| formula | symmetry | system | method | remark | result |
|---|---|---|---|---|---|
| Li2PtH6 | Fm-3m | self-trapped hole polaron | r2SCAN meta-GGA | - | polaron stabilization energy 0.90 eV; energy level above the valence band maximum 3.64 eV; strain energy of the distorted lattice 2.68 eV; activation energy for hopping 0.53 eV |
| AgCuIn2S4 | I-42m | self-trapped electron | r2SCAN meta-GGA | no self-trapped carrier was found | polaron stabilization energy 0.00 eV |
| Ba3AlF9 | Pnma | self-localized electron | r2SCAN meta-GGA | - | polaron stabilization energy 0.82 eV; level position below the CBM 2.71 eV; strain energy of the distorted lattice 1.89 eV; activation energy for hopping 0.57 eV |
| MgHf2O5 | Cmcm | self-trapped hole polaron | r2SCAN meta-GGA | - | polaron stabilization energy 0.79 eV; energy level above the valence band maximum 2.41 eV; strain energy of the distorted lattice 1.62 eV |
| brannerite-type ZnV2O6 | - | self-localized electron | r2SCAN meta-GGA | - | polaron stabilization energy 0.42 eV; level position below the CBM 1.14 eV; strain energy of the distorted lattice 0.72 eV; activation energy for hopping 0.13 eV |
| La3ONS2 | C2/m | self-localized electron | r2SCAN meta-GGA | no self-trapped carrier was found | polaron stabilization energy 0.00 eV |
| M-type LuTaO4 | C2/c | self-trapped electron | r2SCAN meta-GGA | - | polaron stabilization energy 0.64 eV; level position below the CBM 1.61 eV; strain energy of the distorted lattice 0.97 eV; activation energy for hopping 0.16 eV |
| KTaP2O6(P2O7) | P212121 | self-localized electron | r2SCAN meta-GGA | - | polaron stabilization energy 0.95 eV; level position below the CBM 1.98 eV; strain energy of the distorted lattice 1.03 eV; activation energy for hopping 0.33 eV |
| LaOS | Cmce | self-localized electron | r2SCAN meta-GGA | - | polaron stabilization energy 0.93 eV; level position below the CBM 2.25 eV; strain energy of the distorted lattice 1.32 eV |
| LaGaTe2 | P21/m | self-localized electron | r²SCAN+rVV10 | no self-trapped carrier was found | polaron stabilization energy 0.00 eV |
| Zn3BeO4 | Pmn21 | self-trapped electron | r2SCAN meta-GGA | no self-trapped carrier was found | polaron stabilization energy 0.00 eV |
| Bi2(SeO3)2(SeO4) | C2/c | self-trapped electron | r2SCAN meta-GGA | - | polaron stabilization energy 1.80 eV; level position below the CBM 3.89 eV; strain energy of the distorted lattice 2.09 eV; activation energy for hopping 1.09 eV |
| SnGeS3 | P21/c | self-trapped electron | r²SCAN+rVV10 | - | polaron stabilization energy 0.27 eV; level position below the CBM 1.20 eV; strain energy of the distorted lattice 0.93 eV; activation energy for hopping 0.27 eV |
| Sr2NF | Fd-3m | self-localized electron | r2SCAN meta-GGA | no self-trapped carrier was found | polaron stabilization energy 0.00 eV |
| Ca3Ga2N4 | C2/c | self-trapped electron | r2SCAN meta-GGA | no self-trapped carrier was found | polaron stabilization energy 0.00 eV |
| NaZnPO4 | P21/c | self-trapped hole polaron | r2SCAN meta-GGA | - | polaron stabilization energy 0.78 eV; energy level above the valence band maximum 2.11 eV; strain energy of the distorted lattice 1.33 eV |